DFT results

Calculations on Sb substituting for Si in CaSiN2 in I-42d (1 in 16) with DFT (LDA) (remark: doubtful: it includes the strain energy of another functional's geometry) yield a substitutional energy of 6.69 eV.
With DFT-PBEsol, we obtain for the (11-20) InAl4P4As surface in R3m, No. 160 (t_film = 5.9 Å) a surface energy of 0.92 J/m².
With HSE06+D3(BJ), we obtain for Bi incorporated on the Se sublattice (BiSe) (site 2 of 6) in HfPt3Se6Te2 in P3m1, No. 156 (on 1 of 18 sublattice sites) a substitutional energy of 0.61 eV.
With PBEsol+DMFT, we obtain for Nb incorporated on the Ge sublattice (NbGe) in MnGaGe (manganese gallium germanide) in P4/nmm, No. 129 (on 1 of 8 sublattice sites) a largest long-lived d-shell local moment in the paramagnetic state of 2.625 Bohr magnetons and a maximum equal-time d-shell moment of 3.039 Bohr magnetons.
With DFT-PBEsol, we obtain for Ge6Si5C in Cm, No. 8 a ΔEf of 0.21 eV atom⁻¹.
Calculations on the (100) facet of TaRu2Ge (tantalum ruthenium germanide) in I4/mmm, No. 139 (t_film = 6.2 Å) with DFT-r2SCAN yield an electronic DOS in a window of about ±0.2 eV centered on the Fermi energy of 0.921 states/eV per atom.
Calculations on the (100) facet of Hg3ZnTe4 (mercury zinc telluride) in I-42m, No. 121 (t_film = 9.6 Å) with DFT-HSE06 (remark: doubtful: it includes the strain energy of another functional's geometry) yield a surface energy of 0.36 J/m².
With DFT-r2SCAN, we obtain for the (11-20) facet of ScNbN2 (scandium niobium nitride) in P63/mmc, No. 194 (t_film = 6.1 Å) a surface energy of 3.02 J/m².
With DFT-HSE06, we obtain for Sb2ScAlO6 in R3m, No. 160 a computed band-gap energy of 4.44 eV.
With SevenNet-l3i5 (machine-learned potential), we obtain for Cd2Hg8S5Se5 in Cm, No. 8 a bulk elastic modulus of 47 GPa.
With DFT-PBEsol, we obtain for the (010) facet of Ba6PtAs2 (barium platinum arsenide) in C2/m, No. 12 (t_film = 9.2 Å) a surface energy of 0.47 J/m².
With rev-vdW-DF2, we obtain for Ta5Si3N in P63/mcm, No. 193 an electronic DOS in a window of about ±0.4 eV centered on the Fermi energy of 0.371 states/eV per atom.